DFT results

Compound & Space group & Method & Result \\
\hline
monoclinic InBiNa₂O₄ & P2/m & r2SCAN shifted to the HSE06 gap & direct-transition absorption onset at α = 1 × 10⁴ cm⁻¹ 3.30 eV; calculated blueshift of the absorption onset from the bandgap 0.45 eV; direct-transition absorption onset at α = 10 × 10⁴ cm⁻¹ 3.94 eV; α at 589 nm (direct transitions only) 0.00 per μm; η_max of an ideal 0.5 μm thick solar cell (direct transitions only) 1.9 % \\
orthorhombic GaLa₃O₆ & Cmc2₁ & r2SCAN meta-GGA & me*[100] 0.63 m_0; me* along b 0.72 m_0; conduction-band effective mass along c 0.85 m_0 \\